* Ca3Ni2Si4 (space group C2/m, no. 12): r2SCAN luminous transmittance T_lum for a 10 nm thin film 39 %
* PbY2O2 (space group I4/mmm, no. 139): r2SCAN luminous transmittance T_lum for a 10 nm thin film 82 %
* InTiS2 (space group R-3m, no. 166): r2SCAN luminous transmittance T_lum for a 10 nm thin film 40 %
* YIrP (space group P63/mmc, no. 194): r2SCAN luminous transmittance T_lum for a 10 nm thin film 42 %
* SrCaCu2Si2 (space group P-3m1): r2SCAN luminous transmittance T_lum for a 10 nm thin film 35 %
* Sr2PtIrN2 (space group Pmmm, no. 47): r2SCAN luminous transmittance T_lum for a 10 nm thin film 55 %
* AgTe (space group C2/m, no. 12): r2SCAN+rVV10 luminous transmittance T_lum for a 10 nm thin film 52 %
* Ag2AuTe2 (space group C2/m, no. 12): r2SCAN+rVV10 luminous transmittance T_lum for a 10 nm thin film 38 %